First-principles data

Crystal & System & Method & Remark & E$_{ads}$ − E$_{ads}$(clean surface), positive if weaker [eV] \\
\hline
atomic hydrogen bound to Ir(111) in the presence of 1.9 preadsorbed Cp ligands per nm² & simulation cell of 1.61 nm² in the surface plane & r²SCAN+rVV10//rev-vdW-DF2 & the same calculation in rev-vdW-DF2 missed its lab check on clean surfaces; the layer has a lower arrangement that the search missed; the clean surface's cell may differ in width & -0.02 \\
COOH on Ru(0001) + 1.9 chd/nm² precoverage & 1.59 nm² cell, chd: 1,3-cyclohexadiene & r²SCAN+rVV10//rev-vdW-DF2 & the same calculation in rev-vdW-DF2 missed its lab check on clean surfaces; the clean surface's cell may differ in width & 0.00 \\